When trigonal TlAlPAs in P3m1 is calculated with DFT (PBEsol), the formation enthalpy is -0.10 eV per atom.

We ran PET-OMat-S (machine-learned potential) on monoclinic VAg$_4$ in C2/m and found that its VRH shear modulus G is 29.12 GPa, its VRH Young's modulus is 78.38 GPa, its highest Gamma-point phonon wavenumber of the calculated cell is 182.0 cm-1, its isotropic Poisson ratio (VRH) is 0.346, its longitudinal acoustic velocity (polycrystalline average) is 3.659 km/s and its polycrystalline transverse sound velocity is 1.776 km/s.

We ran DFT (PBEsol) on Sn3Ge2Si3 in P3m1 and found that its minimum optical phonon frequency ω$_{min}$ at the Γ point (imaginary modes negative) is 32.51 cm-1.

When AgInAt4 in I-4 (+0.8% biaxial strain in the (001) plane) is calculated with r2SCAN meta-GGA, the energy relative to the unstrained structure is 0.109 meV/atom and the average in-plane stress (σ$_{xx}$ + σ$_{yy}$)/2 (tensile > 0) is 0.047 GPa.

When monoclinic Sn$_3$S$_5$Se in Cm is calculated with r²SCAN+D3(BJ), the unit-cell edge length a is 13.62 Å, the lattice parameter b is 3.688 Å, the length of lattice vector c is 8.772 Å, the mass density is 4.653 g/cc, the mean distance to the closest neighbouring atom is 2.579 Å and the lattice parameter β (conventional cell) is 105.4 deg.

When NaCa4B3N6 in Im-3m is calculated with LAK, the volume per atom is 13.6 Å3/atom.

When GeSn in P-6m2 is calculated with HLE17, the mean density of states in a window of roughly ±0.2 eV centred on E$_F$ is 0.030 states/eV per atom.

When monoclinic ScIn$_3$Se$_4$Te$_2$ in Cm is calculated with MACE-MPA-0+D3(BJ) (machine-learned potential), the minimum optical phonon frequency ω$_{min}$ at the Γ point (imaginary modes negative) is 28.15 cm-1.

We ran r2SCAN meta-GGA on monoclinic Lu$_4$InGaN$_6$ in P2/m (remark: doubtful) and found that its harmonic mean of the directional hole effective masses is 0.585 m₀.

We ran r²SCAN+D3(BJ)-ATM+SOC on cubic HfPdCuIn in F-43m (+4.5% biaxial strain in the (110) plane, other dimensions held) and found that its mean density of states in a window of roughly ±0.2 eV centred on E$_F$ is 0.406 states/eV per atom, its mean Fermi velocity ⟨v$_F$⟩ is 5.201 10⁵ m/s, its energy relative to the unstrained structure is 63.12 meV/atom and its average in-plane stress (σ$_{xx}$ + σ$_{yy}$)/2 (tensile > 0) is 12.00 GPa.

When cubic Cr$_7$Ge in Pm-3 (-0.5% biaxial strain in the (001) plane) is calculated with DFT (PBEsol), the minimum optical phonon frequency ω$_{min}$ at the Γ point (imaginary modes negative) is 162.2 cm-1.

We ran r2SCAN meta-GGA on monoclinic SrBiBS$_4$ in C2/m (-1.2% biaxial strain in the (100) plane) and found that its maximum first-shell bond length around boron is 1.796 Å and its lattice strain perpendicular to the (100) planes is 0.937 %.

When monoclinic MgZn$_4$HgO$_6$ in C2 is calculated with PBEsol+D3(BJ) (remark: doubtful: the cell and its end members may not have kept one structure), the ΔE$_{mix}$ vs. C2/m Mg$_5$HgO$_6$ and C2/m Zn$_5$HgO$_6$ is -0.265 meV/atom.

We ran r2SCAN meta-GGA on trigonal mercuric telluride in P3$_2$21 (-1% biaxial strain in the (11-20) plane) and found that its energy relative to the unstrained structure is 0.771 meV/atom and its average in-plane stress (σ$_{xx}$ + σ$_{yy}$)/2 (tensile > 0) is -0.390 GPa.

When tetragonal ZrRh$_2$Pd in P4/mmm is calculated with PET-OMAD-S (machine-learned potential), the minimum optical phonon frequency ω$_{min}$ at the Γ point (imaginary modes negative) is 153.8 cm-1.

We ran SevenNet-l3i5+D3(BJ) (machine-learned potential) on monoclinic CdN$_6$ in C2 and found that its volume per atom is 13.7 Å3/atom.

When cubic K$_2$HfWO$_6$ in Fm-3m is calculated with DFT (PBEsol) (remark: doubtful), the harmonic mean of the directional hole effective masses is 1.562 m₀.

When tetragonal BaCaLa$_2$Rh in P4/mmm is calculated with HSE06 hybrid DFT, the mean density of states in a window of roughly ±0.2 eV centred on E$_F$ is 0.770 states/eV per atom.

We ran HSE06 hybrid DFT on orthorhombic Ca$_3$In$_2$Ge in Cmmm and found that its bulk elastic modulus is 32 GPa.

We ran DFT (PBEsol) on MgCd3SeTe3 in P3m1 and found that its minimum optical phonon frequency ω$_{min}$ at the Γ point (imaginary modes negative) is 23.91 cm-1.

We ran r2SCAN meta-GGA on TiMoN2 in P312 and found that its mean density of states in a window of roughly ±0.4 eV centred on E$_F$ is 0.330 states/eV per atom.

When tetragonal Ga$_5$PAs$_4$ in I-4m2 is calculated with HSE06 hybrid DFT, the formation enthalpy is -0.47 eV per atom.

When tetragonal CoNi$_5$ in P4/mmm is calculated with HSEsol, the volume per atom is 10.6 Å3/atom.

We ran DFT (PBEsol) on rhombohedral LiAsSe$_2$ in R3m (remark: doubtful) and found that its average ε$_∞$ is 16.25 and its n$_{avg}$ (long-wavelength limit, mean over directions) is 4.031.

When tetragonal sodium aluminum iodide in I-4 (on the lattice of CuAlI4) is calculated with DFT (PBEsol), the minimum optical phonon frequency ω$_{min}$ at the Γ point (imaginary modes negative) is 27.52 cm-1, the average ε$_∞$ is 4.019, the n$_{avg}$ (long-wavelength limit, mean over directions) is 2.005 and the Δn (n$_e$ − n$_o$) is -0.008.

When orthorhombic Ti$_2$P$_2$TeSe in Imm2 is calculated with DFT (PBEsol), the formation enthalpy is -0.92 eV per atom.

When RbLiSe in P-6m2 is calculated with DFT (PBEsol), the static dielectric constant ε$_0$ is 8.0.

We ran r2SCAN meta-GGA on monoclinic Rb$_2$Na$_4$Ag$_2$SO$_3$ in Pm and found that its mean bond length at the O site for 4-fold coordination is 2.238 Å and its mean bond length at the S site for 4-fold coordination is 2.570 Å.

When orthorhombic MgInSc$_2$Ni in Cmcm is calculated with TM, the volume per atom is 19.4 Å3/atom.

We ran r2SCAN meta-GGA on rhombohedral Sn$_4$Se$_3$Te in R-3m and found that its mass density is 6.123 g/cc, its mean distance to the closest neighbouring atom is 3.036 Å, its unit-cell edge length a is 4.321 Å, its length of lattice vector c is 42.22 Å and its average of the 6 shortest interatomic distances from the Sn site is 3.054 Å.

When tetragonal Ni$_2$CuIn in P4/mmm is calculated with DFT (PBEsol), the bulk elastic modulus is 164 GPa.

We ran r2SCAN meta-GGA on tetragonal Al$_2$SiSe in I-42d (on the lattice of Al2SiTe) and found that its mean distance to the closest neighbouring atom is 2.539 Å and its average of the 4 shortest interatomic distances from the Se site is 2.665 Å.